Computed values

According to r2SCAN, Ag$_2$Zn$_3$ (space group C2/m, monoclinic) has a 450 nm reflectance of 66 %, a 550 nm reflectance of 66 %, a 633 nm reflectance of 70 % and a 650 nm reflectance of 72 %. At the r2SCAN+rVV10 level, NH$_4$Te$_2$ (space group I$\bar{4}$2m, tetragonal) shows a 450 nm reflectance of 68 %, a 550 nm reflectance of 69 %, a 633 nm reflectance of 69 % and a 650 nm reflectance of 69 %.